{"compound": "MgRu2O6", "space_group": "P42/mnm", "method": "DFT-r2SCAN", "crystallographic density Dx [g/cm³]": 5.60, "ΔE vs. competing phases [meV per atom]": -67, "crystal binding energy relative to isolated atoms [eV per atom]": 5.01}
{"compound": "W2B", "space_group": "I4/mcm", "method": "DFT-r2SCAN", "net spin moment [Bohr magnetons per atom]": 0.0}
{"compound": "UHfNb2C4(111) surface", "space_group": "P2/m", "method": "DFT-r2SCAN", "work function φ [eV]": 3.0}
{"compound": "NaBi5Nb4O18(150) surface", "space_group": "Cm", "method": "DFT-r2SCAN", "r2SCAN E_ads(H2, molecular) [eV]": -0.09}
{"compound": "tetragonal tungsten bronze Ba3Nb5O15", "method": "DFT-r2SCAN", "net spin moment [Bohr magnetons per atom]": 0.0}
{"compound": "CdZn2O3", "space_group": "Cmc21", "method": "DFT-r2SCAN", "crystallographic density Dx [g/cm³]": 6.14, "ΔE vs. competing phases [meV per atom]": 24, "crystal binding energy relative to isolated atoms [eV per atom]": 3.55}
{"compound": "Ca4RhSn", "space_group": "C2/c", "method": "r2SCAN+rVV10", "V/N [Å³/atom]": 29}
{"compound": "Zr3TaN2", "space_group": "Cmcm", "method": "DFT-r2SCAN", "net spin moment [Bohr magnetons per atom]": 0.0}
{"compound": "CsGaS3", "space_group": "P21/c", "method": "DD-r2SCANH with spin-orbit coupling", "excess of the smallest direct bandgap over the fundamental bandgap at the DD-r2SCANH level [eV]": 0.04}
{"compound": "AgHg2AlTe4(001) surface", "space_group": "I-42m", "method": "band alignment (HSE06, as a correction to r2SCAN+rVV10)", "energy difference EC − E(H⁺/H₂) at pH 7 (HSE06, vacuum scale) [eV]": -0.28, "VBM offset below the O₂/H₂O redox level at pH 7 (HSE06) [eV]": 0.03, "HSE06 limiting driving force for water splitting at pH 7 on the most stable surface [eV]": -0.28}
{"compound": "La2Cu2Ga", "space_group": "Cmmm", "method": "DFT-r2SCAN", "enthalpy of formation [eV per atom]": -0.4}
{"compound": "Ta4NiAl", "space_group": "P4/nbm", "method": "DFT-r2SCAN", "net spin moment [Bohr magnetons per atom]": 0.0}
{"compound": "Bi2Sn2Te5(0001) surface", "space_group": "P-3m1", "method": "r2SCAN+rVV10", "electron affinity (semilocal DFT) [eV]": 4.26, "semilocal ionization energy [eV]": 4.84}
{"compound": "LaAg3Sn2", "space_group": "C2/m", "method": "r2SCAN+rVV10", "crystal elongation from the Wulff construction": 1.03, "particle flatness (Wulff model)": 1.16, "surface area fraction of the dominant form on the equilibrium crystal shape [%]": 15, "area-weighted mean surface energy from the Wulff construction [J m⁻²]": 1.005, "energy of formation for a particle 5 nanometres in size [eV per atom]": -0.194, "ECS sphericity": 0.94}
{"compound": "Cu2HgSiTe2Se2", "space_group": "C2", "system": "Na_i center", "method": "the study of a defect (r2SCAN+rVV10, against HSE06's band edges)", "formation energy of the defect with the Fermi level at mid-gap, under growth conditions that favour it [eV]": 1.48, "interstitial formation energy at mid-gap (elemental reference) [eV]": -0.52}
{"compound": "ZrSn3", "space_group": "Pm-3m", "method": "r2SCAN+rVV10", "enthalpy of formation [eV per atom]": -0.1}